DFT results

| Crystal | System | Theory | Remark | a_iso(¹⁴N) [MHz] | Axial part b of the ¹⁴N hyperfine interaction (A∥ = a_iso + 2b) [MHz] | C_Q(¹⁴N) [MHz] | Atomic spin population (Voronoi partitioning) [electrons] |
|---|---|---|---|---|---|---|---|
| 2H-AlN | Sb_{N} center, charge +3, spin 3/2, about C3v symmetry, nucleus: N with 4 Al at 1.82 to 1.91 Å, 3.42 Å from the atom with the most spin, mean of 3 alike | DD-PBE0 on HSE06 geometries | the ground state is unsure | 1.97 | 0.98 | 0.26 | 0.052 |